Formula; Case; Theory; Remark; Highest harmonic vibrational frequency [cm^-1]
[Pt(C₃H₄N₂)(H₂O)₃]2+ cation in aqueous media; "square planar, singlet, ligand bound by 1 ring N, protonated at ring N; ligand, in any protonation state: pyrazole"; B3LYP-D4/C-PCM with no outer waters; -; 3766
[Zr(OH)₄(H₂O)₂](aq); distorted octahedral, singlet; B3LYP-D4/C-PCM with no outer waters; -; 3846
[MnO₃(OH)](aq); tetrahedral, singlet; B3LYP-D4/C-PCM with no outer waters; -; 3662
[Ti(OH)₃(H₂O)₃]+ in water; distorted octahedral, singlet; B3LYP-D4/C-PCM with no outer waters; -; 3826
[MoOF₂(OH)₃]²⁻ dianion in the aqueous phase; octahedral, doublet; B3LYP-D4/C-PCM with no outer waters; -; 3805
[Zr(C₃H₃O₄)(OH)(H₂O)₅]2+ cation in aqueous media; "dodecahedral, singlet, ligand bound by 2 carboxyl O, protonated at carboxyl O; ligand, in any protonation state: malonate"; B3LYP-D4/C-PCM with no outer waters; -; 3819
[Cd(HO₂)₂(H₂O)₄](aq); "octahedral, singlet, ligand bound by 2 O, protonated at O ×2; ligand, in any protonation state: peroxide"; B3LYP-D4/C-PCM with no outer waters; -; 3831
[GeF(OH)₃(H₂O)](aq); trigonal bipyramidal, singlet; B3LYP-D4/C-PCM with no outer waters; -; 3799
[Pt(NH₃)₂(OH)(H₂O)]+ in water; square planar, singlet; B3LYP-D4/C-PCM with no outer waters; -; 3779
aqueous-phase [Cu(C₄H₃O₆)(H₂O)₃]−; "square pyramidal, doublet, ligand bound by 1 alcohol O and 1 carboxyl O, protonated at alcohol O; ligand, in any protonation state: L-tartrate"; B3LYP-D4/C-PCM with no outer waters; -; 3840
[Ce(H₂PO₄)(H₂O)₈]³⁺ in aqueous solution; "tricapped trigonal prismatic, singlet, ligand bound by 1 phosphoryl O, protonated at phosphoryl O ×2; ligand, in any protonation state: phosphate"; B3LYP-D4/C-PCM with no outer waters; -; 3820
aqueous [Ga(H3SiO4)(H2O)5]²⁺; "octahedral, singlet, ligand bound by 1 O, protonated at O ×3; ligand, in any protonation state: silicate"; B3LYP-D4/C-PCM with no outer waters; -; 3807
aqueous-phase [RuO(O₂)(OH)₃]−; "trigonal bipyramidal, triplet, ligand bound by 1 O; ligand, in any protonation state: peroxide"; B3LYP-D4/C-PCM with no outer waters; a ligand is largely a radical, so the oxidation state is only formal; 3771
[Ca(H₂O)₉]2+ cation in aqueous media; tricapped trigonal prismatic, singlet; B3LYP-D4/C-PCM with no outer waters; -; 3856
[Co(C₄H₅NO₄)(H₂O)₃](aq); "octahedral, quartet, ligand bound by 1 amine N and 2 carboxyl O; ligand, in any protonation state: iminodiacetate"; B3LYP-D4/C-PCM with no outer waters; -; 3831
aqueous [In(C6H4NO2)(H2O)4]²⁺; "octahedral, singlet, ligand bound by 1 carboxyl O and 1 ring N; ligand, in any protonation state: picolinate"; B3LYP-D4/C-PCM with no outer waters; -; 3797
[Ge(C₂O₄)₂(H₂O)₂](aq); "octahedral, singlet, ligand bound by 4 carboxyl O; ligand, in any protonation state: oxalate"; B3LYP-D4/C-PCM with no outer waters; -; 3743
aqueous [Y(C5H7O2)(H2O)6]²⁺; "dodecahedral, singlet, ligand bound by 2 carbonyl O; ligand, in any protonation state: acetylacetonate"; B3LYP-D4/C-PCM with no outer waters; -; 3837
HCN(aq); "singlet, protonated at C; ligand, in any protonation state: cyanide"; B3LYP-D4/C-PCM with no outer waters; -; 3389
[Zn(C₆H₅O₇)(OH)(H₂O)]²⁻ dianion in the aqueous phase; "distorted trigonal bipyramidal, singlet, ligand bound by 1 alcohol OH and 2 carboxyl O, protonated at coordinated alcohol O; ligand, in any protonation state: citrate"; B3LYP-D4/C-PCM with no outer waters; -; 3834
[TiO(H₃PO₄)(H₂O)₄]2+ cation in aqueous media; "distorted octahedral, singlet, ligand bound by 1 phosphoryl O, protonated at phosphoryl O ×3; ligand, in any protonation state: phosphate"; B3LYP-D4/C-PCM with no outer waters; -; 3813
[Mn(C₄H₄O₆)(H₂O)₃](aq); "octahedral, sextet, ligand bound by 1 alcohol OH and 2 carboxyl O, protonated at alcohol O and coordinated alcohol O; ligand, in any protonation state: L-tartrate"; B3LYP-D4/C-PCM with no outer waters; -; 3831
[MnF₂(H₂O)₄](aq); octahedral, sextet; B3LYP-D4/C-PCM with no outer waters; -; 3836
[Co(OH)(H₂O)₅]+ in water; octahedral, quartet; B3LYP-D4/C-PCM with no outer waters; -; 3835